{"compound": "La2PdAs2", "space_group": "P63/mmc", "system": "+1% biaxial strain in the (0001) plane", "method": "HSE06", "theoretical band gap [eV]": 0.00}
{"compound": "TiZr3SSe7", "space_group": "No. 156", "system": "(0001) biaxial strain, ε = +3.6%", "method": "r²SCAN", "theoretical band gap [eV]": 0.36}
{"compound": "V6C3B", "space_group": "No. 146", "method": "HSE06", "theoretical band gap [eV]": 0.00}
{"compound": "ZnSiP2", "space_group": "Pna21", "system": "+1.5% uniaxial strain along [100]", "method": "r²SCANh", "theoretical band gap [eV]": 2.35, "expt.": "unstrained ZnSiP2 (I-42d): band gap 2.08 eV (300 K, pseudodirect, reflectance spectra)"}